First-principles data

* Ca-Li-Ga compound Ca2Li3Ga in Cm: PBEsol resistivity at 300 K 51.9 μΩ cm
* Y2O2BrI in P4mm: LDA volume 20.6 Å³ per atom
* cesium rubidium iodide CsRb2I3 in P-3m1: TM mean electron effective mass 0.35 electron masses
* titanium niobium vanadium nitride TiNb2V2N5 in P3m1: PBEsol volume 9.5 Å³ per atom
* HfPbGe2O8 in P2/m: PBEsol (remark: without LO-TO splitting) highest zone-center phonon frequency 782 cm⁻¹
* Cd2Zn2S3Se in Cmm2, +3.6% uniaxial strain along [010]: PBEsol volume 22.8 Å³ per atom
* HfPdAgCd in F-43m: PBEsol (remark: without LO-TO splitting) highest zone-center phonon frequency 155 cm⁻¹
* Ruddlesden-Popper Ba2O4Sn in I4/mmm, +1.5% shear strain between [001] and [100]: PBEsol0 computed band gap 5.35 eV
* ordered CaAuP0.5Sb0.5 in P3m1: r2SCAN lattice constant a 4.475 Å, lattice constant c 8.050 Å, density 7.455 g/cm³, mean distance to the nearest neighbour 2.790 Å, shortest distance from P to its first shell of neighbours 2.586 Å, longest distance from P to its first shell of neighbours 2.586 Å
* niobium iridium silicide NbIrSi in F-43m: GW (G₀W₀@HSE06) computed smallest direct gap 1.691 eV
* magnesium zinc oxide Mg2ZnO3 in Cc, +2.4% biaxial strain in the (001) plane, other dimensions held: PET-OMat-S (machine-learned potential) energy relative to the unstrained cell 11.99 meV/atom, mean in-plane stress, positive in tension 6.193 GPa
* V-Ni-Bi compound VNi6Bi in P4/mmm, -1% biaxial strain in the (001) plane: HSE06 (remark: without LO-TO splitting) highest zone-center phonon frequency 290 cm⁻¹
* V-Co-Zn compound VCo2Zn in P4/mmm: PBEsol formation energy -0.17 eV per atom
* SnHfSi2O7 in C2: MACE-MPA-0 (machine-learned potential) bulk modulus 125 GPa
* AlGa2N2P in P3m1, +2% biaxial strain in the (11-20) plane, other dimensions held: r2SCAN density of states within about 0.2 eV of the Fermi level 0.059 states/eV per atom, Drude plasma energy (mean over directions) 1.729 eV, resistivity times mean free path, ρλ (mean over directions) 87.91 10⁻¹⁶ Ω m², energy relative to the unstrained cell 11.49 meV/atom, mean in-plane stress, positive in tension 6.421 GPa
* Mg-Co-In compound Mg2Co3In in Cmmm: PET-OMat-S (machine-learned potential) bulk modulus 99 GPa